Simulation summary

CoZnSb$_{6}$ (No. 12)
functional: r2SCAN+rVV10
density of electronic states at ε$_{F}$: 0.37 per eV per atom

Ca$_{4}$MgZn (No. 123)
functional: DFT (r2SCAN)
density of electronic states at ε$_{F}$: 0.82 per eV per atom

Mg2Ni21P6 (Fm-3m)
functional: DFT (r2SCAN)
density of electronic states at ε$_{F}$: 0.44 per eV per atom

La$_{12}$YAl$_{3}$ (No. 123)
functional: DFT (r2SCAN)
density of electronic states at ε$_{F}$: 1.23 per eV per atom

La$_{4}$Co$_{3}$RuSi$_{4}$ (No. 115)
functional: DFT (r2SCAN)
density of electronic states at ε$_{F}$: 0.36 per eV per atom

Ag$_{3}$Zn$_{7}$Al (No. 156)
functional: DFT (r2SCAN)
density of electronic states at ε$_{F}$: 0.26 per eV per atom

Ca$_{2}$RhPt$_{3}$Sb$_{4}$ (No. 115)
functional: DFT (r2SCAN)
density of electronic states at ε$_{F}$: 0.58 per eV per atom

Pd3S4 (Fd-3m)
functional: DFT (r2SCAN)
density of electronic states at ε$_{F}$: 0.28 per eV per atom

Cu6InGe (P-6m2)
functional: DFT (r2SCAN)
density of electronic states at ε$_{F}$: 0.29 per eV per atom

AgAu2 (Pnma)
functional: DFT (r2SCAN)
density of electronic states at ε$_{F}$: 0.25 per eV per atom

Ta5Cr4Rh (P4/mmm)
functional: DFT (r2SCAN)
density of electronic states at ε$_{F}$: 0.58 per eV per atom

YNb$_{6}$Sn$_{6}$ (No. 71)
functional: DFT (r2SCAN)
density of electronic states at ε$_{F}$: 0.25 per eV per atom

PtRhO$_{4}$ (No. 109)
functional: DFT (r2SCAN)
density of electronic states at ε$_{F}$: 0.37 per eV per atom

FePt$_{3}$ (No. 139)
functional: DFT (r2SCAN)
density of electronic states at ε$_{F}$: 0.78 per eV per atom

Y$_{2}$Pd$_{6}$As$_{3}$ (No. 189)
functional: DFT (r2SCAN)
density of electronic states at ε$_{F}$: 0.38 per eV per atom

YSc$_{4}$Al$_{2}$ (No. 166)
functional: DFT (r2SCAN)
density of electronic states at ε$_{F}$: 0.84 per eV per atom

La$_{3}$AlGe (No. 12)
functional: DFT (r2SCAN)
density of electronic states at ε$_{F}$: 0.50 per eV per atom

ZrCu$_{3}$Ga (No. 11)
functional: DFT (r2SCAN)
density of electronic states at ε$_{F}$: 0.48 per eV per atom

Ca$_{3}$LaMg$_{4}$ (No. 123)
functional: DFT (r2SCAN)
density of electronic states at ε$_{F}$: 0.79 per eV per atom

Hf$_{3}$Zn$_{7}$Al$_{2}$ (No. 166)
functional: DFT (r2SCAN)
density of electronic states at ε$_{F}$: 0.35 per eV per atom

Cu$_{2}$AuSi (No. 62)
functional: DFT (r2SCAN)
density of electronic states at ε$_{F}$: 0.35 per eV per atom

Zr$_{3}$CP (No. 63)
functional: DFT (r2SCAN)
density of electronic states at ε$_{F}$: 0.38 per eV per atom

La$_{3}$Pt$_{13}$B$_{2}$ (No. 191)
functional: DFT (r2SCAN)
density of electronic states at ε$_{F}$: 0.73 per eV per atom

Tm$_{2}$OsB$_{6}$ (No. 55)
functional: DFT (r2SCAN)
density of electronic states at ε$_{F}$: 0.067 per eV per atom